Calculated properties

vdW-DF-cx predicts that the (010) surface of SnGe5 (space group P21/m) (8.2 Å film, hydrogen-capped) has an ionisation energy of 4.46 eV. PBEsol+D3 predicts that a sheet of InGaSeTe (space group P3m1) (2 layers) (remark: doubtful) has an ionisation energy of 5.35 eV. DFT (r2SCAN) predicts that a 2D sheet of ordered Zr0.75Ti0.25S2 has an ionisation energy of 6.66 eV. hybrid DFT (HSE06) predicts that AuBiTe(001) surface (space group P2_13, no. 198) (6.9-Å-thick slab) has an ionisation energy of 4.87 eV. hybrid DFT (HSE06) gives the Se_Br× defect in a sheet of Br2PtSe2 (supercell size: 20 atoms) (remark: doubtful) an ionisation energy of 6.35 eV. DFT (r2SCAN) predicts that the (100) surface of PbTi2O5 (space group Pmmn) (7.4 Å film) has an ionisation energy of 6.04 eV. DFT (PBEsol) predicts that the (11-20) surface of CaHfO3 (space group R-3) (8.3 Å film) has an ionisation energy of 6.19 eV. DFT (PBEsol) gives AsBa4Br5(100) surface (space group Immm, no. 71) (9.7-Å-thick slab) an ionisation energy of 3.19 eV. AM05 gives BrK3O(100) surface (space group P4/mbm, no. 127) (10.9-Å-thick slab) an ionisation energy of 1.09 eV. HSEsol predicts that a (100)-oriented surface of Cu2GeSe3 (copper germanium selenide) (space group Cmc2_1, no. 36) (5.8-Å-thick slab) has an ionisation energy of 5.82 eV. DFT (r2SCAN) gives Al3As2P(100) surface (space group I-4m2, no. 119) (6.0-Å-thick slab) an ionisation energy of 5.66 eV. DFT (PBEsol) gives ordered Mg0.25Zn0.75O(001) surface (space group C2/m, no. 12) (11.1-Å-thick slab) an ionisation energy of 5.96 eV. r2SCAN+D3(BJ) predicts that a 2D sheet of AlCl3 (aluminium chloride) (space group R-3, no. 148) (layer count 3) has an ionisation energy of 8.27 eV. DFT (r2SCAN) predicts that the (010) surface of Mg2Cd2STe3 (space group Cm) (6.7 Å film) has an ionisation energy of 5.77 eV. DFT (r2SCAN) predicts that the (100) surface of BaLaNiRuO6 (space group I-4) (5.5 Å film) (remark: doubtful: the run may have ended in a false, metastable or unconverged electronic or spin state) has an ionisation energy of 4.69 eV. DFT (PBEsol) gives Cs2GeSeTe(010) surface (space group P2_1/m, no. 11) (4.4-Å-thick slab) an ionisation energy of 2.96 eV. optB88-vdW predicts that Ag2CaS4Sn(100) surface (space group I-42m, no. 121) (12.2-Å-thick slab) has an ionisation energy of 5.84 eV. WC predicts that BiK2Rb(11-20) surface (space group P-6m2, no. 187) (12.4-Å-thick slab) has an ionisation energy of 1.75 eV. HSE06+D3 gives a 2D sheet of I2Mg2Se (space group P-3m1, no. 164) (layer count 1) an ionisation energy of 6.76 eV. BEEF-vdW gives Ag2CaGeS4(100) surface (space group I222, no. 23) (13.5-Å-thick slab) an ionisation energy of 5.94 eV. hybrid DFT (HSE06) gives the V_Se× defect in a sheet of ClScSe (supercell size: 36 atoms) an ionisation energy of 4.64 eV. DFT (r2SCAN) predicts that AuCuRb2Te2(100) surface (space group C2/m, no. 12) (8.0-Å-thick slab) has an ionisation energy of 3.59 eV. optPBE-vdW gives Cd3STe3Zn(11-20) surface (space group R3m, no. 160) (8.8-Å-thick slab) an ionisation energy of 5.57 eV. DFT (r2SCAN) predicts that the (100) surface of RbNaSe (space group P4/nmm) (12.0 Å film) has an ionisation energy of 3.89 eV. rVV10 gives a 2D sheet of CaPS3 (space group R-3, no. 148) (layer count 4) an ionisation energy of 6.87 eV. WC predicts that the (110) surface of Na2LiRhH6 (space group Fm-3m) (5.1 Å film) has an ionisation energy of 5.04 eV. HLE17 predicts that a sheet of TeO3 has an ionisation energy of 11.34 eV. DFT (LDA) predicts that a 2D sheet of S4SnZr has an ionisation energy of 6.88 eV. DFT (r2SCAN) predicts that HfRb4Te4(110) surface (space group I-42m, no. 121) (20.9-Å-thick slab) has an ionisation energy of 4.32 eV. HISS gives BrF3RbSb(010) surface (space group P-1, no. 2) (6.8-Å-thick slab) an ionisation energy of 7.16 eV. r2SCAN+rVV10 predicts that a 2D sheet of Ge2S2Se8Sn3 (space group Cm, no. 8) (layer count 1) (remark: doubtful) has an ionisation energy of 6.18 eV. r2SCAN+rVV10 predicts that the (110) surface of PbZrF6 (space group Cmme) (9.3 Å film) has an ionisation energy of 8.79 eV.